Computed values

| crystal | symmetry | theory | calculated lowest direct bandgap [eV] |
|---|---|---|---|
| In$_2$TlCsO$_4$ | No. 82 | HSE06 hybrid DFT | 3.82 |